ScInN2 (P4/nmm) by MACE-MPA-0 (machine-learned potential) => compression modulus 165 GPa
tetragonal Sc2InN3 (I4/mmm, #139) by PET-OMAD-S (machine-learned potential) => compression modulus 191 GPa
wurtzite CdS, under an applied pressure of 1.5 GPa by GGA-PBEsol => compression modulus 68 GPa; vs experimental value: CdS (P63mc) at ambient pressure: bulk modulus = 59 GPa
tetragonal TiTaCu2 (P4/mmm, #123) by PET-OMat-S (machine-learned potential) => compression modulus 156 GPa
α-GeTe (R3m, #160), under an applied pressure of 4 GPa by GGA-PBEsol => compression modulus 66 GPa; vs experimental value: GeTe (R3m) at ambient pressure: bulk modulus = 49.9 GPa
B2 MgPd by GGA-PBEsol => compression modulus 105 GPa
perovskite-type Sc3InB by PET-OMAD-S (machine-learned potential) => compression modulus 75 GPa
hexagonal ScAuGa (P6_3mc, #186) by GGA-PBEsol => compression modulus 106 GPa